DFT results

Formula  Space group  Case  Functional  Remark  Result
SiH2Cl2 adsorbed on Mo(111)  -  -  r2SCAN+rVV10//rev-vdW-DF2  the same calculation in rev-vdW-DF2 missed its lab check on binding energies; some starts fell apart, so it may be short-lived  free energy of adsorption with harmonic vibrational contributions at 200 °C and 10 Pa -1.06 eV; free energy of adsorption with harmonic vibrational contributions at 300 °C and 10 Pa -0.81 eV; free energy of adsorption with harmonic vibrational contributions at 400 °C and 10 Pa -0.56 eV
(La, Nb) co-doped monoclinic ZrO2 (P21/c) with 3.12% La and 3.12% Nb on the cation sites  -  fully relaxed, single Zr30LaNbO64 SQS  HSE06 on r2SCAN+rVV10 geometries  not checked against measurements  energy referenced to the polar Pca21 structure -50.6 meV per formula unit
interstitial Pb in p-OSG (SiCOH), CH3/Si = 2/3  -  mean of per-cell minimum-energy sites  HSE06 on r2SCAN geometries  not checked against measurements; the glass is a bond-switching model  (2+/+) charge transition level above the VBM 2.30 eV; (+/0) charge transition level above the VBM 4.18 eV
interstitial oxygen in amorphous InGaZnO4 quenched at 3 K/ps  -  at a site where it rests at charge 0 as a peroxide ion, with O bonded to Zn at 2.08 Å, Ga at 2.20 Å, Zn at 2.21 Å, and O bonded to Ga at 1.93 Å, In at 2.20 Å  HSE06 (relaxed in HSE06)  a learned potential made the glass; not checked against measurements, and a related check on crystals missed; one site in one model  effective correlation energy U_eff 0.05 eV
ruthenium-electrode stack, Ru(0001)/a-HfO2/Ru(0001), with one oxygen vacancy  -  2.3 Å from the terminating plane of the electrode at interface 2, local bonding 3 Hf + 1 Ru, density per area 10.5×10¹³ cm⁻²  LAK  one site in one model; the defect moves or rebonds away from this site; includes another atom's leaving its site  electron transfer to the electrode from the defect (QTAIM/Bader), number of electrons 0.98
gaseous ZnBrI  -  name: bromoiodozinc  ωB97M-V//ωB97X-D3(BJ)  -  IP_vert 9.96 eV
alpha-quartz SiO2  P3221  S on O's site, net spin 0 μB at charge +2 and 1 μB at charge +1  DFT (r2SCAN)  it has rearranged away from the named sites; the same atoms are lower as another defect; one charge would lose its carrier to a band; such energies were too low in their lab check  vertical transition energy for radiative electron capture, initial charge state +2 4.06 eV; vertical photoionization energy for hole emission from charge state +2 2.55 eV
pseudomorphic Pd overlayer on W(100)  -  -  DFT-PBEsol  the same calculation in r2SCAN+rVV10 missed its lab check on wetting  incremental formation energy per atom of layer 1 vs. unstrained bulk metal (negative values indicate wetting) -1.15 eV; differential formation energy per atom of monolayer 2 (reference: unstrained bulk metal) -0.29 eV; differential formation energy per atom of monolayer 3 (reference: unstrained bulk metal) 0.26 eV; change in surface free energy from the first ML at 0 K, with the metal chemical potential set to the bulk metal -1.85 J/m2; energy released per atom on forming the first monolayer from free gas-phase atoms (positive if exothermic) 5.59 eV; energy change per atom on swapping the first monolayer with the substrate's outermost layer 2.36 eV
bare Ge(100) in the p(2×2) buckled-dimer reconstruction  -  surface Ge atom (bonded to 3 Ge, and to Hf of the adsorbate; 0.3 Å below the adsorbate-free surface's top heavy atom) beside the adsorbed product of the step Hf(NMe2)4 → Hf(NMe2)3* + NMe2*, θ = 0.78 nm⁻²  r2SCAN on r2SCAN+rVV10 geometries  the product may have lower forms  Bader effective charge of germanium in the ground state -0.37 e; final-state partial charge on Ge from Bader analysis, including the charge of the core hole -0.62 e
β-Si3N4(0001) with 6.0 NH2 and 6.0 NH per nm²  -  band of the scissor of NH2 bonded to Si (2 modes per cell) at the reacting site before the step N-H* + SiMe3Cl → N-SiMe2Cl* + CH4, 1.5 nm² cell  DFT-PBEsol  not checked against measurements; rough, from few k-points  in-plane IR intensity per cell (x + y) 18 km/mol
the reaction Al(CH3)2I* → Al(CH3)2* + I* on Al-terminated Al3Ti(110)  -  -  harmonic transition-state theory on r2SCAN+rVV10//rev-vdW-DF2  the same calculation in rev-vdW-DF2 missed its lab check on barriers; no saddle, as the path falls straight to the products; further bonds break past the saddle  lg(k_rev/s⁻¹) at 300 °C, site-normalised, unit coverages 11.3; reactive sticking coefficient at 300 °C (log10) 0.0
SiHCl(a) → SiCl(a) + H(a) on the Si-terminated (111) face of TiSi2, Strukturbericht C54  -  -  rev-vdW-DF2  not checked against measurements  ΔEr (each adsorbed species calculated separately) 0.04 eV